First-principles data

According to SCAN+rVV10, Ga substituting for Si in Ni6SiS2 [I4mm] (1 in 4) (remark: doubtful: it includes the strain energy of another functional's geometry) has a ΔE_sub of 0.52 eV.
According to PBEsol, the (010) surface of BaCuBiSe3 [P21/m] (4.2 Å film) has an IP of 4.40 eV.